Computed values

compound, space group, case, functional, remark, result
β-Ga2O3, -, "(Cl_O + Zn_Ga) complex, most stable geometry for each charge state", DD-r2SCAN, the supercell may bias an open shell's anisotropy; not checked against measurements, "strain derivative of the defect formation energy, dE_f/dε, for biaxial tension in the (001) plane, q = +1, E_F at the VBM -221 meV/%; strain sensitivity of the charged-state formation energy at the VBM, q = +1, uniaxial tensile stress along [100], signed per unit tensile strain -59 meV/%"
alpha-quartz SiO2, -, "(Ga_Si + Mg_Si) complex, most stable geometry for each charge state", HSE06 hybrid DFT, the supercell may bias an open shell's anisotropy; not checked against measurements, "slope of the defect formation energy versus biaxial strain in the (001) plane (tensile positive) for charge state 0 -45 meV/%; strain derivative of the defect formation energy for uniaxial stress along [100] (tensile strain positive), charge state 0, minimum over defect orientations -34 meV/%; maximum ∂E_form/∂ε over orientations, uniaxial tension along [100] with lateral relaxation, charge state 0 1 meV/%"
rhombohedral LaAlO3, "R-3c, rhombohedral", "(F_O + Va_La) complex, most stable geometry for each charge state", HSEsol, "rough, as the host's stress is far from linear; the supercell may bias an open shell's anisotropy; not checked against measurements", "slope of the defect formation energy versus biaxial strain in the (001) plane (tensile positive) for charge state 0 0 meV/%; strain derivative of the defect formation energy for uniaxial stress along [100] (tensile strain positive), charge state 0, minimum over defect orientations -7 meV/%; maximum ∂E_form/∂ε over orientations, uniaxial tension along [100] with lateral relaxation, charge state 0 14 meV/%"
ordered Hf0.5Zr0.5O2, "Pc, monoclinic", "(Ta_Hf + Va_O) complex, ordered alloy, lowest-energy configuration for each charge state", r2SCAN meta-GGA, the supercell may bias an open shell's anisotropy; not checked against measurements, "slope of the defect formation energy versus biaxial strain in the (001) plane (tensile positive) for charge state 0 48 meV/%; slope of defect formation energy vs. axial tensile strain, uniaxial stress in the [100] direction, q = 0 21 meV/%"
α-Al2O3, R-3c, "Hf on Al's site next to N on O's site, in its lowest form at each charge", HSE06 hybrid DFT, the supercell may bias an open shell's anisotropy; not checked against measurements, "strain derivative of the defect formation energy, dE_f/dε, for biaxial tension in the (001) plane, q = +1, E_F at the VBM -256 meV/%; minimum ∂E_form/∂ε over orientations, uniaxial tension along [100] with lateral relaxation, charge state +1, Fermi level at E_v -108 meV/%; maximum strain derivative of the defect formation energy over orientations, uniaxial tension along [100], charge state +1, Fermi level at the VBM -81 meV/%"
monoclinic HfO2, P21/c, "C on O's site next to W on Hf's site, in its lowest form at each charge", r2SCAN meta-GGA, the supercell may bias an open shell's anisotropy; not checked against measurements, "strain derivative of the defect formation energy, dE_f/dε, for biaxial tension in the (001) plane, q = -1, E_F at the VBM 16 meV/%; strain sensitivity of the charged-state formation energy at the VBM, q = -1, uniaxial tensile stress along [100], signed per unit tensile strain -52 meV/%"
cubic Y2O3, Ia-3, "Sc on Y's site, in its lowest form at each charge", HSEsol, the supercell may bias an open shell's anisotropy; not checked against measurements, "lowest (most negative or least positive) strain derivative of the formation energy among defect orientations, (001) biaxial tension, charge state +1, Fermi level at the valence band maximum -14 meV/%; max. slope of formation energy vs. (001) biaxial tensile strain across orientational variants of the defect, q = +1, E_F = VBM 110 meV/%; minimum ∂E_form/∂ε over orientations, uniaxial tension along [110] with lateral relaxation, charge state +1, Fermi level at E_v -15 meV/%; maximum strain derivative of the defect formation energy over orientations, uniaxial tension along [110], charge state +1, Fermi level at the VBM 48 meV/%"
monoclinic ZrO2, -, "(Ga_Zr + Ta_Zr) complex, most stable geometry for each charge state", DD-r2SCAN, the supercell may bias an open shell's anisotropy; not checked against measurements, "strain derivative of the defect formation energy, dE_f/dε, for biaxial tension in the (001) plane, q = -1, E_F at the VBM 185 meV/%; strain sensitivity of the charged-state formation energy at the VBM, q = -1, uniaxial tensile stress along [100], signed per unit tensile strain -21 meV/%"
hexagonal La2O3, P-3m1, "F on O's site next to a vacancy of O, in its lowest form at each charge", DD-r2SCAN, the spin is unsure; the supercell may bias an open shell's anisotropy; not checked against measurements, "strain derivative of the defect formation energy, dE_f/dε, for biaxial tension in the (001) plane, q = -3, E_F at the VBM -290 meV/%; minimum ∂E_form/∂ε over orientations, uniaxial tension along [100] with lateral relaxation, charge state -3, Fermi level at E_v -70 meV/%; maximum strain derivative of the defect formation energy over orientations, uniaxial tension along [100], charge state -3, Fermi level at the VBM -37 meV/%"
cuprite (Cu2O), -, "(N_O + N_O) complex, most stable geometry for each charge state", DD-r2SCAN, the spin is unsure; the supercell may bias an open shell's anisotropy; not checked against measurements, "lowest (most negative or least positive) strain derivative of the formation energy among defect orientations, (001) biaxial tension, q = 0 -15 meV/%; upper bound over defect orientations of the formation energy change per unit tensile biaxial strain in the (001) plane, defect charge 0 41 meV/%; strain derivative of the defect formation energy for uniaxial stress along [110] (tensile strain positive), charge state 0, minimum over defect orientations -8 meV/%; maximum ∂E_form/∂ε over orientations, uniaxial tension along [110] with lateral relaxation, charge state 0 12 meV/%"